Computed values

Compound & Symmetry & Case & Method & Result \\
\hline
ordered Sr0.5Ca0.5Pt4B & No. 162 & neutral vacant Pt site (6-fold site), 36-atom simulation cell & DFT-HSE06 & DOS within ~0.4 eV of E_F 0.370 states/eV per atom \\
ScVAu4 & P4/mmm & neutral Sc vacancy, 24-atom cell & DFT-r2SCAN & DOS within ~0.4 eV of E_F 0.481 states/eV per atom; spin polarization P close to the Fermi level 18.08 %; total spin magnetic moment of the cell 8.793 μB; maximum local spin moment 2.224 μB \\
Al8Zr3Y & No. 160 & substitutional Nb impurity at the Zr site (next to 12 Al and 4 Zr), 1 of 12 replaced & vdW-DF3-opt2 & DOS within ~0.4 eV of E_F 0.415 states/eV per atom \\
RuWHfC & No. 187 & neutral vacant C site, 32-atom simulation cell & DFT-HSE06 & DOS within ~0.4 eV of E_F 0.461 states/eV per atom \\